(100)-oriented Ga2AlNP2 surface in #44, film thickness 5.4 Å
functional: PW91
remark: doubtful: it includes the strain energy of another functional's geometry
surface energy per unit area: 0.99 J m⁻²

(11-20)-oriented CoCu surface in #187, film thickness 7.4 Å
functional: PBEsol
surface energy per unit area: 2.32 J m⁻²

MnNiTe2 in P-3m1, (10-10) surface, 3.5 Å film
functional: MACE-MPA-0 (machine-learned potential)
surface energy per unit area: 0.34 J m⁻²

(111)-oriented LaIn3 surface in #221, film thickness 5.4 Å
functional: SevenNet-l3i5 (machine-learned potential)
surface energy per unit area: 0.48 J m⁻²

(11-20)-oriented NaLiCl2 surface in #166, film thickness 11.3 Å
functional: r2SCAN
surface energy per unit area: 0.35 J m⁻²

Pd6GeSi2 in P-62m, (10-10) surface, 22.7 Å film
functional: optB88-vdW
remark: doubtful: it includes the strain energy of another functional's geometry
surface energy per unit area: 1.60 J m⁻²

(110)-oriented RuPdZnPb surface in #99, film thickness 6.8 Å
functional: PBEsol
surface energy per unit area: 1.01 J m⁻²

(010)-oriented TiO2 surface in #62, film thickness 7.5 Å
functional: revPBE
surface energy per unit area: 0.29 J m⁻²
experiment: TiO2 (rutile, P42/mnm): mean surface energy 2.2 J/m² (anhydrous surface)

(0001)-oriented corundum-type In2O3 surface in #167, film thickness 9.7 Å
functional: r2SCAN
remark: doubtful: it includes the strain energy of another functional's geometry
surface energy per unit area: 1.36 J m⁻²

TaNbAsP in Imm2, (010) surface, 5.1 Å film
functional: PET-OMat-S (machine-learned potential)
surface energy per unit area: 2.39 J m⁻²

(11-20)-oriented In2GaAs3 surface in #156, film thickness 4.3 Å
functional: LDA
surface energy per unit area: 0.54 J m⁻²

(11-20)-oriented ZnSiN2 surface in #156, film thickness 9.1 Å
functional: LDA
surface energy per unit area: 1.57 J m⁻²

(101)-oriented rutile GeO2 surface, film thickness 7.3 Å
functional: r2SCAN
surface energy per unit area: 1.85 J m⁻²

(110)-oriented PbGe surface in #216, film thickness 4.5 Å
functional: PET-OMAD-S (machine-learned potential)
surface energy per unit area: 0.52 J m⁻²

(100)-oriented NbW3C4 surface in #44, film thickness 4.4 Å
functional: PET-OMat-S (machine-learned potential)
surface energy per unit area: 3.36 J m⁻²

(110)-oriented MoB-type WB surface, film thickness 6.6 Å
functional: SevenNet-0 (machine-learned potential)
surface energy per unit area: 2.22 J m⁻²

(110)-oriented Fe2CoCu surface in #47, film thickness 6.2 Å
functional: SevenNet-l3i5 (machine-learned potential)
surface energy per unit area: 2.16 J m⁻²

BaSn in Cmcm, (100) surface, 8.1 Å film
functional: MACE-MPA-0 (machine-learned potential)
surface energy per unit area: 0.58 J m⁻²

(11-20)-oriented In2AlP2As surface in #156, film thickness 8.3 Å
functional: LDA
remark: doubtful: it includes the strain energy of another functional's geometry
surface energy per unit area: 0.73 J m⁻²

(110)-oriented zinc blende GaBi surface, film thickness 13.4 Å
functional: r2SCAN
surface energy per unit area: 0.41 J m⁻²

(001)-oriented MnP-type NiSi surface, film thickness 11.0 Å
functional: revPBE
remark: doubtful: it includes the strain energy of another functional's geometry
surface energy per unit area: 1.74 J m⁻²

(001)-oriented MoSi surface in #198, film thickness 4.9 Å
functional: PBE
surface energy per unit area: 2.06 J m⁻²

AlN in F-43m, (110) surface, 4.7 Å film
functional: RPBE
surface energy per unit area: 2.36 J m⁻²

(110)-oriented SnS2 surface in #122, film thickness 8.7 Å
functional: r²SCAN+rVV10
surface energy per unit area: 0.72 J m⁻²